DFT results

1. Ti35N36 (space group P3m1, No. 156): PBEsol formation energy per atom -1.9 eV atom⁻¹